Simulation summary

ordered In0.25Ga0.5Al0.25As (P-42m), indium-site lead, substituted fraction x = 1/4 by GGA-PBEsol → substitution energy 1.42 eV
Ti3FeN (Cmcm), nitrogen-site sulfur, substituted fraction x = 1/6 by HSE → substitution energy 1.88 eV
ordered Pb4SnSe2.5Te2.5 (P1), tellurium-site sulfur (site 2 of 5), substituted fraction x = 1/10 by PET-MAD-S 1.6 (machine-learned potential) → substitution energy -0.15 eV
Ga2AlPSb2 (Cm), antimony-site germanium, substituted fraction x = 1/10 by r²SCAN+D3(BJ) (remark: doubtful) → substitution energy 0.66 eV
In4As3Sb (P1), Se substituting for Sb, 1 in 4 by GGA-PBEsol (remark: doubtful) → substitution energy -0.48 eV
Ti2FePt (P4/mmm), titanium-site tantalum, substituted fraction x = 1/16 by GGA-PBEsol → substitution energy 0.64 eV
famatinite-type Cu3AsSe4, copper-site phosphorus (site 2 of 2), substituted fraction x = 1/12 by MACE-MPA-0 (machine-learned potential) → substitution energy 1.07 eV
LiH2AsOF6 (Imma), Mg substituting for Li, 1 in 4 by HSE (remark: doubtful: two programs disagree under PBEsol) → substitution energy -0.03 eV